Within optPBE-vdW, Zn$_{3}$S$_{2}$Te [P6$_{3}$mc, #186] is found to have a computed E$_{g}$ (direct) of 0.247 eV.

Within r2SCAN meta-GGA, the (110) IrRhZnSn surface [F-43m, #216] (film thickness 6.6 Å) is found to have a vacuum work function of 4.82 eV.

A Sb-on-Sn substitution (Sb$_\text{Sn}$) in TaSnSe$_{2}$ [P-6m2, #187] (1 of 9 replaced) was studied in OFR2 (remark: doubtful: it includes the strain energy of another functional's geometry), where its substitution energy equals 0.22 eV.

Within DFT-LDA, a (0001)-oriented film of CoPd (~8 Å slab cut parallel to {111} of the cubic parent structure, with Ag occupying the outermost Pd sites) is found to have a density of electronic states g(E) within roughly 0.2 eV on either side of the Fermi level of 0.664 states/eV per atom, a DOS spin polarization near E$_{F}$ of -45.24 % and a highest spin moment of any atom of 1.607 μ_B.

Neutral antisite Pd on the Rh sublattice (Pd$_\text{Rh}$) in RhPd$_{3}$ [Pm-3m, #221] (periodic cell with 32 atoms) was studied in r2SCAN meta-GGA, where its density of electronic states g(E) within roughly 0.4 eV on either side of the Fermi level equals 1.598 states/eV per atom.

Within HSE06 hybrid DFT, CaLa$_{2}$Ag$_{3}$Au$_{3}$ [P-62m, #189] is found to have an average volume per atom of 24.5 Å3/atom.

The (101) surface of Ti5Se4 [I4/m] (12.9 Å film) was studied in r2SCAN+D3(BJ)-ATM, where its vacuum work function equals 3.49 eV.

the (110) RuFeRhGa surface [F-43m, #216] (film thickness 8.4 Å) was studied in DFT-LDA, where its density of electronic states g(E) within roughly 0.2 eV on either side of the Fermi level equals 0.997 states/eV per atom, its DOS spin polarization near E$_{F}$ equals 16.37 % and its highest spin moment of any atom equals 2.812 μ_B.

The (001) surface of SrPtGe [P213] (9.9 Å film) was studied in HSE06 hybrid DFT, where its computed band gap equals 0.00 eV.

Within r2SCAN+rVV10, an In-on-Pb substitution (In$_\text{Pb}$) in PbTi$_{3}$O$_{7}$ [P2$_{1}$/m, #11] (1 of 4 replaced) is found to have a substitution energy of 0.69 eV.

Within HISS, Ag substituting for Ru in RuNiCu [P3m1] (1 in 9) is found to have a density of electronic states g(E) within roughly 0.4 eV on either side of the Fermi level of 0.595 states/eV per atom.

A N-on-O substitution (N$_\text{O}$) in CaGd$_{2}$O$_{4}$ [Fd-3m, #227] (1 of 16 replaced) was studied in DFT (PBEsol) (remark: doubtful), where its lattice parameter a equals 9.672 Å, its average nearest-neighbor distance at the 4-coordinate dopant site equals 2.318 Å and its volume change per atom equals 0.215 %.

Within r2SCAN+rVV10, a 2D sheet of YTeBr [Pmmn, #59] (number of layers: 2) is found to have a valence band maximum below the vacuum level of 5.74 eV.

Within rev-vdW-DF2, the (11-20) HfTiAsP surface [P-3m1, #164] (film thickness 9.0 Å) is found to have a density of electronic states g(E) within roughly 0.2 eV on either side of the Fermi level of 0.586 states/eV per atom.

A neutral Pt vacancy (V$_\text{Pt}$) in Pt$_{2}$Pd$_{5}$Al [Pbam, #55] (periodic cell with 32 atoms) was studied in r2SCAN meta-GGA, where its mean radial displacement of the defect's first coordination shell (positive outward) equals -0.039 Å and its largest atomic shift in the host crystal equals 0.216 Å.

Within HSE06 hybrid DFT, antiperovskite Ni$_{3}$InN is found to have a density of electronic states g(E) within roughly 0.4 eV on either side of the Fermi level of 0.196 states/eV per atom.

Within r2SCAN meta-GGA, neutral antisite Sc on the Sb sublattice (Sc$_\text{Sb}$) in ScSbO$_{4}$ [I4$_{1}$md, #109] (24-atom cell, μ$_{i}$ = μ$_{i}$(pure element)) is found to have a formation enthalpy of -1.72 eV.

A neutral Pd-on-In antisite in Pd5InGe [P4/mmm] (28-atom cell) was studied in HSEsol, where its density of electronic states g(E) within roughly 0.4 eV on either side of the Fermi level equals 0.319 states/eV per atom.

A neutral Sc vacancy (V$_\text{Sc}$) in ScHfPt$_{6}$ [P4/mmm, #123] (32-atom cell, μ$_{i}$ = μ$_{i}$(pure element)) was studied in PET-OMat-S (machine-learned potential), where its formation enthalpy equals 4.83 eV.

A Ge-on-Sb substitution (Ge$_\text{Sb}$) in KMgSbCl$_{6}$ [P312, #149] (16.7% Ge-doped) was studied in r2SCAN meta-GGA, where its total spin magnetic moment of the cell equals 1 μ_B and its highest spin moment of any atom equals 0.291 μ_B.

Within optPBE-vdW, a neutral Zr vacancy (V$_\text{Zr}$) in LaZrTe$_{3}$ [C2/m, #12] (30-atom cell, μ$_{i}$ = μ$_{i}$(pure element)) (remark: doubtful: it includes the strain energy of another functional's geometry) is found to have a formation enthalpy of 1.87 eV.

A Ge-on-C substitution (Ge$_\text{C}$) in beta-Mn-type Mo$_{3}$Al$_{2}$C (1 of 4 replaced) was studied in DFT (PBEsol), where its substitution energy equals 1.96 eV.

Within r2SCAN+rVV10, the (11-20) CsMnInCl$_{6}$ surface [P312, #149] (film thickness 6.5 Å) is found to have an electron affinity of 3.79 eV.

Within vdW-DF2, the (010) NiCu$_{2}$Sn$_{4}$ surface [C2/m, #12] (film thickness 6.2 Å) (remark: doubtful: it includes the strain energy of another functional's geometry) is found to have a specific surface energy of 0.53 J m⁻².